Formula	Case	Functional	Ru–Cl distance (bond broken in the reaction) [Å]	Ru-Cl MBO (bond broken on reaction)	Interatomic distance for the H–H bond that undergoes cleavage [Å]	Mayer index for the H–H bond that undergoes scission	Separation of the ruthenium and hydrogen atoms between which the reaction forms a bond [Å]	Ru-H MBO (bond formed on reaction)
post-reaction complex of the gas-phase protolysis RuHCl$_3$ + H$_2$ → RuH$_2$Cl$_2$ + HCl	S = 0	ωB97X-D3(BJ)	2.47	0.46	3.43	0.00	1.56	0.61